First-principles data

Task: estimate the HSE06 ΔSCF on r2SCAN+rVV10 geometries result for an N atom (in C8H24N4Ta; bonded to 2 C and Ta; N-C 1.45 to 1.46 Å, N-Ta 2.02 Å) of the adsorbed product of the step Ta(NMe2)5 → Ta(NMe2)4* + NMe2* on clean monoclinic HfO2(-111) slab (surface coverage 0.76 nm⁻²) (remark: its lab check passed, but had no case like this; the product may have lower forms).
Answer: core-level N 1s binding energy (from the vacuum level of the adsorbate-free surface, calibrated to one measured line) 403.31 eV